hybrid DFT (HSE06) gives orthorhombic GaInW<sub>2</sub>O<sub>8</sub> (Imm2) (at 6 gigapascals) a density of states within about 0.4 eV of the Fermi level of 0.293 states/eV per atom.
GW (G0W0 from PBE) predicts that rock-salt HfC (Fm-3m) (+3% biaxial strain in the (111) plane, other dimensions held) has a calculated band gap of 0.00 eV.
r²SCAN+SOC predicts that tetragonal Ta<sub>4</sub>GeSi<sub>7</sub> (P4mm) has a formation energy of -0.34 eV per atom.
hybrid DFT (HSE06) gives cubic Na<sub>3</sub>TeF (Pm-3m) a lowest optical phonon at the zone centre (negative if imaginary) of 107.8 cm⁻¹.
WC gives Sr2PtI (P21/m) (remark: doubtful: it includes the strain energy of another functional's geometry) a formation energy of -1.17 eV per atom.
DFT (PBEsol) gives tetragonal ScRbO<sub>2</sub> (I-42d) an elastic constant C13 of 40.07 GPa, an elastic constant C33 of 47.10 GPa, an elastic constant C44 of 22.10 GPa, a Poisson's ratio (Hill average) of 0.335, a longitudinal speed of sound in a polycrystal of 4.516 km/s and a transverse speed of sound in a polycrystal of 2.248 km/s.
HSE12s+SOC gives cubic Nb<sub>6</sub>TeSe (Pm-3) a calculated band gap of 0.00 eV.
SevenNet-l3i5 (machine-learned potential) predicts that cubic Cu<sub>2</sub>Lu (Fd-3m) has a formation energy of -0.21 eV per atom.